Task: estimate the optB88-vdW result for CoFeNi in P3m1 (remark: doubtful: it includes the strain energy of another functional's geometry).
Answer: ΔHf 0.04 eV per atom

Task: estimate the vdW-DF result for NbTi2N3 in Pmmm, no. 47.
Answer: electronic density of states near the Fermi level (within about 0.4 eV) 0.451 states/eV per atom

Task: estimate the B3PW91 result for BiSbTe3 in R3m, no. 160.
Answer: calculated Eg 0.64 eV

Q: What does PBE+D3(BJ) give for Mo3NbS8 in Imm2, no. 44 (-1.6% [100] uniaxial strain) (remark: doubtful)?
A: The electronic density of states near the Fermi level (within about 0.4 eV) is 0.243 states/eV per atom.

Task: estimate the DFT-PBEsol result for Pb3S2Se in P31m, no. 157.
Answer: ΔHf -0.42 eV per atom

Task: estimate the DFT-r2SCAN result for MnRuCa3O7 in I4mm, no. 107.
Answer: maximum local spin moment 3.070 μ_B

Task: estimate the DFT (LDA) result for a sheet of In2TeSe (+2% biaxial strain in its plane).
Answer: VBM depth below vacuum 5.44 eV

Q: What does vdW-DF-cx give for rhombohedral BaTiO3 in R3m (-1.5% uniaxial strain along [0001], other dimensions held)?
A: The calculated Eg is 2.10 eV.
Experiment gives BaTiO3 (P4mm) a band gap of 3.3 eV (n-type).